[HSE06+D3] Ga₂In₂SSe₃ [Pm, No. 6]: computed direct band gap = 1.598 eV, direction-averaged hole mass mh (harmonic mean) = 0.380 mₑ